Calculated properties

Experiment gives unstrained FeSi2 (Cmce) a density of 4.74 g/cm³. Experiment gives unstrained FeSi2 (γ, cubic CaF2 type, Fm-3m) a = 5.43 Å (metastable phase). When γ-FeSi2 ((111) biaxial strain, ε = -1%) is calculated with r²SCAN, the lattice parameter a is 5.332 Å, the mass density is 4.910 g/cm3, the ⟨d_NN⟩ is 2.308 Å, the shortest bond length from Fe to its first coordination sphere is 2.308 Å, the longest Fe–X distance (X = first-shell neighbor) is 2.314 Å and the strain along the (111) plane normal is 1.342 %.
When Al3W3Nb2TaTi3 (Imm2) ((001) biaxial strain, ε = +2%) is calculated with r²SCAN, the lattice parameter a is 4.616 Å, the lattice parameter b is 13.85 Å, the cell length c is 6.247 Å, the mass density is 9.506 g/cm3, the ⟨d_NN⟩ is 2.783 Å and the shortest bond length from Ta to its first coordination sphere is 2.783 Å.
We ran SevenNet-0 (machine-learned potential) on LiSn2Cl5 (lithium tin chloride) (P1) and found that its atomic volume is 30.0 Å³ per atom.
When ε-InSe (under uniaxial strain of +0.8% in the [0001] direction) is calculated with rVV10, the strain energy E_s is 0.196 meV per atom and the stress along the uniaxial loading direction (positive for tension) is 0.252 GPa.